Simulation summary

HSE06 on r²SCAN geometries gives an In atom (bonded to 6 O; 3.71 Å from the defect) at interstitial H (charge +1; as a hydroxyl; nearest metals In at 2.5 Å, In at 2.7 Å, Ga at 2.7 Å, Ga at 2.9 Å and In at 3.1 Å) in InGaZnO4 in the amorphous phase (remark: such values missed their lab check, which had only other elements; a learned potential made the glass) a quadrupole coupling C_Q of ¹¹⁵In of 228 MHz.